1. KAu2Zn2 (space group I4/mmm), (1 0 5) surface: r2SCAN+rVV10 WF 3.27 eV
2. Co3Ni4 (space group I4/mmm): r2SCAN modulus of rigidity (G) 104 GPa, Young modulus 271 GPa